[DFT (r2SCAN)] trigonal Y2ZrZn3 (space group #164), neutral Zr on the Zn site (ZrZn) (8-fold site), 36-atom supercell, elemental reference states: formation energy E_f = 1.8 eV
[r²SCAN+SOC] Hf4ZnGaN2 (space group P-6m2), neutral Hf vacancy (site 2 of 2), 32-atom cell, from the pure elements (remark: doubtful: it includes the strain energy of another functional's geometry): formation energy E_f = 3.3 eV
[hybrid DFT (HSE06)] FrHO (space group Cmc21), neutral Fr interstitial, 36-atom cell, from the pure elements (remark: doubtful: it includes the strain energy of another functional's geometry): formation energy E_f = 6.0 eV
[TPSS] YPtSi (space group Pnma), neutral Y interstitial, 24-atom cell, from the pure elements (remark: doubtful: it includes the strain energy of another functional's geometry): formation energy E_f = 4.6 eV
[DFT (PBEsol)] monoclinic In2Ga2N3As (space group #8), neutral F at an interstitial site (F(i)), 32-atom supercell, elemental reference states (remark: doubtful): formation energy E_f = -3.0 eV
[MACE-MPA-0 (machine-learned potential)] monoclinic In2Ga8P5Sb5 (space group #8), neutral Ga vacancy defect (VGa) (site 8 of 8), 40-atom supercell, elemental reference states: formation energy E_f = 1.0 eV
[DFT (PBEsol)] hexagonal Pd5Al3 (space group #193), neutral Al vacancy defect (VAl), Al-rich limit, 32-atom supercell: formation energy E_f = 2.8 eV
[SevenNet-0 (machine-learned potential)] kononovite (NaMgSO4F), neutral O vacancy defect (VO) (site 1 of 2), 32-atom supercell, elemental reference states: formation energy E_f = 2.8 eV
[SevenNet-0 (machine-learned potential)] cubic NbFe2In (space group #225), neutral In on the Fe site (InFe), 32-atom supercell, elemental reference states: formation energy E_f = 1.4 eV
[vdW-DF-cx] Ba2Au3Ga4Ge (space group P-4m2), neutral Ge-on-Au antisite (4-fold site), 30-atom cell, from the pure elements (remark: doubtful: it includes the strain energy of another functional's geometry): formation energy E_f = 0.1 eV
[mBEEF] SiAs, neutral Si vacancy defect (VSi) (site 3 of 3) in a sheet, As-rich limit, 36-atom supercell (remark: doubtful: it includes the strain energy of another functional's geometry): formation energy E_f = 2.2 eV
[DFT (r2SCAN)] Co2Ni3Al2 (space group C2/m), neutral O interstitial, 28-atom cell, from the pure elements (remark: doubtful: it includes the strain energy of another functional's geometry): formation energy E_f = -0.2 eV